- Mn2CoGe (F-43m), +0.75% uniaxial strain along [001]: PBEsol (remark: doubtful; without LO-TO splitting) highest-frequency Γ mode without LO–TO splitting 268 cm^-1
- PtCd2O4 (Pbam, #55), on the lattice of Ca2PtO4: r²SCAN (remark: without LO-TO splitting) highest-frequency Γ mode without LO–TO splitting 591 cm^-1
- Na2RbCsBrCl3 (Cm, #8): PBEsol (remark: without LO-TO splitting) highest-frequency Γ mode without LO–TO splitting 186 cm^-1
- Ga2Sc4N (I4/mmm, #139): HSE06 (remark: without LO-TO splitting) highest-frequency Γ mode without LO–TO splitting 546 cm^-1
- HfSeTe (P3m1, #156), +3.6% uniaxial strain along [11-20]: rVV10 (remark: without LO-TO splitting) highest-frequency Γ mode without LO–TO splitting 194 cm^-1
- InSn3O (Pm-3m, #221): SevenNet-l3i5 (machine-learned potential) (remark: without LO-TO splitting) highest-frequency Γ mode without LO–TO splitting 81 cm^-1
- CrRh2 (P63/mmc), -1% biaxial strain in the (11-20) plane: PBEsol (remark: without LO-TO splitting) highest-frequency Γ mode without LO–TO splitting 354 cm^-1
- Zn5S2Te3 (I-4m2, #119): PBEsol (remark: without LO-TO splitting) highest-frequency Γ mode without LO–TO splitting 282 cm^-1